| compound | space group | theory | result |
|---|---|---|---|
| H$_{2}$HgNCl | Pmma, No. 51 | LDA | G$_{Hill}$ 12.23 GPa; VRH-averaged elastic modulus E 34.01 GPa; Voigt-Reuss-Hill Poisson ratio ν$_{VRH}$ 0.391 |
| CuAgCs$_{2}$Cl$_{6}$ | I4/mmm, No. 139 | SevenNet-l3i5 (machine-learned potential) | G$_{Hill}$ 6.42 GPa; VRH-averaged elastic modulus E 16.74 GPa; elastic stiffness c11 29.97 GPa; elastic stiffness c12 11.77 GPa; elastic stiffness c13 6.59 GPa; elastic stiffness c33 21.82 GPa |